zinc-blende GaAs in F-43m, Ga on As's site next to S on As's site, charge +1, spin 1, about Cs symmetry, nucleus: Ga with 4 Ga at 2.39 to 2.52 Å, part of the defect and with the most spin
functional: r²SCAN on HSE06 geometries
remark: the ground state is unsure; the isotropic part lacks core polarization; in a test radical the isotropic part was over 25% off the all-electron value
isotropic hyperfine parameter a(⁶⁹Ga): -118 MHz
Ga-69 dipolar hyperfine constant A_dip (A∥ = A_iso + 2A_dip): -38.9 MHz

β-gallium oxide, Se_O, charge +1, spin 1/2, on the O site with 3 Ga at a mean 1.91 Å, about C1 symmetry, nucleus: Ga with 5 O at 1.92 to 2.14 Å and 1 Se at 2.40 Å, 2.4 Å from the atom with the most spin
functional: PBEsol on HSE06 geometries
remark: this charge is never the stable one; the isotropic part lacks core polarization
isotropic hyperfine parameter a(⁶⁹Ga): -27.1 MHz
Ga-69 dipolar hyperfine constant A_dip (A∥ = A_iso + 2A_dip): 0.57 MHz

gallium nitride, Cd_Ga–Fe_Ga complex, charge 0, spin 2, about C1 symmetry, nucleus: Ga with 4 N at 1.93 to 1.98 Å, 3.18 Å from the atom with the most spin
functional: DD-PBE0 on HSE06 geometries
remark: the isotropic part lacks core polarization
isotropic hyperfine parameter a(⁶⁹Ga): 12.7 MHz
Ga-69 dipolar hyperfine constant A_dip (A∥ = A_iso + 2A_dip): 1.52 MHz

MgO in Fm-3m, Ga on Mg's site, charge 0, spin 1/2, about Oh symmetry, nucleus: Ga with 6 O at 2.16 to 2.19 Å, part of the defect and with the most spin
functional: HSE
remark: this charge is never the stable one; the isotropic part lacks core polarization
isotropic hyperfine parameter a(⁶⁹Ga): 8206 MHz
Ga-69 dipolar hyperfine constant A_dip (A∥ = A_iso + 2A_dip): 0.00 MHz

gallium phosphide, Mg_Ga–V_P complex, charge -3, spin 1/2, about Cs symmetry, nucleus: Ga with 3 P at 2.42 to 2.51 Å and 1 Mg at 2.95 Å, with the most spin, mean of 2 alike
functional: r²SCAN on HSE06 geometries
remark: the isotropic part lacks core polarization; in a test radical the isotropic part was over 25% off the all-electron value
isotropic hyperfine parameter a(⁶⁹Ga): 1799 MHz
Ga-69 dipolar hyperfine constant A_dip (A∥ = A_iso + 2A_dip): 32.4 MHz